First-principles data

Calculations on BaTaS3 (space group P63/mmc) with revPBE yield a heat of formation of -1.59 eV per atom.